Simulation summary

amorphous In-Zn oxide (In:Zn = 2:1), O atom (bonded to 3 In and 1 Zn; 3.35 Å from the defect) at interstitial H (charge +1; as a hydroxyl; nearest metals Zn at 2.4 Å, In at 2.6 Å, In at 2.8 Å, In at 2.9 Å and In at 3.0 Å) by DFT (r2SCAN) (remark: such values missed their lab check; a learned potential made the glass; the structure isn't a minimum in HSE06) → ¹⁷O quadrupole coupling C_Q (eQV_zz/h) 3.42 MHz, asymmetry parameter η of the electric field gradient tensor 0.51
rutile-phase GeO2(110), bare, recoil ejection of Ge from the surface, Ge atom 1.09 Å below the topmost atom, with 6 Ge-O bonds to the surface, recoil along the outward surface normal, 1.07 nm² cell, 0 K by DFT (r2SCAN) (remark: not checked against measurements) → frozen-geometry removal energy E_rem of neutral Ge 15.72 eV
4H-silicon carbide, (Ti_Si + O_C) complex, 4H, q = +2, C site (4 × Si at 1.88–1.90 Å) + Si site (4 × C at 1.88–1.89 Å) by DFT (r2SCAN) (remark: such values missed their lab check) → Si 2p ΔBE (initial state, defective minus perfect crystal, 2-atom average at 3.3 Å from the defect center) 0.77 eV, C 1s ΔBE (initial state, defective minus perfect crystal, 2-atom average at 3.6 Å from the defect center) 0.94 eV, C 1s ΔBE (initial state, defective minus perfect crystal, 2-atom average at 3.8 Å from the defect center) 0.89 eV
Ge4Se3S in P-1, interstitial W, an ordered alloy by r2SCAN+rVV10 with HSE06 band edges (remark: a lower state may be missing; spin-orbit coupling matters here, and is left out; less sure for a partly filled d or f shell; a charge may not be stable) → E(1+/0) - E_VBM 0.62 eV, E_CBM - E(1+/0) 0.83 eV, E(2-/3-) - E_VBM 1.30 eV, E_CBM - E(2-/3-) 0.15 eV, E(3-/4-) - E_VBM 1.39 eV, E_CBM - E(3-/4-) 0.07 eV
amorphous In-Ga-Zn oxide (In:Ga:Zn = 10:1:1), O atom (bonded to 2 In and 1 Ga; 2.59 Å from the defect) at interstitial H (charge -1; as H on metal; nearest metals In at 1.9 Å, In at 2.1 Å, Ga at 2.3 Å, Ga at 2.6 Å and In at 2.8 Å) by DFT (r2SCAN) (remark: not checked against measurements; a learned potential made the glass; usually not the lowest form at this charge; without the cell's charged background, about 0.2 eV higher per unit of positive charge; with the core hole its sign may differ) → O 1s BE shift (initial state only) vs. mean O BE of the defect-free film 0.34 eV, initial-state O 1s core-level shift (CLS) from the same atom's binding energy in the pristine structure -0.04 eV
Cr on free-standing pristine 1L 1H-WSe2 under +4% biaxial strain (tensile) by RPBE on r2SCAN+rVV10 geometries (remark: not checked against measurements; the top is a crossing of two electronic states) → energy barrier for passing through the monolayer from the landing site 0.55 eV, trans-sheet penetration energy barrier measured from the deepest adsorption or binding site 1.03 eV
antipolar orthorhombic (Pbca) ZrO2 with Al on 12.5% of the cation sites and compensating vacancies on 3.12% of the O sites, with the dopants clustered on neighbouring sites, stress-free, Zr28Al4O62 cell by r2SCAN+rVV10 (remark: not checked against measurements) → short lattice constant of the pseudocubic cell 4.987 Å, intermediate pseudocubic lattice constant 5.014 Å, largest pseudocubic lattice parameter 5.221 Å
cubic iridium (Ir) in Fm-3m, #225, kink in the [1-10]-directed step bounding the (110) terrace, averaged over iridium atoms having 9 neighbors within a 3.25 Å radius, from high-index (10 11 -2) without reconstruction, 10.8 Å between kinks, terraces of width 10.1 Å by DFT-PBEsol → displacement u_⊥ from the bulk lattice site (normal to the vicinal plane, positive outwards) -0.06 Å, average relative bond-length change Δd/d_bulk -1.5 %, occupied d-band center relative to the Fermi level -3.35 eV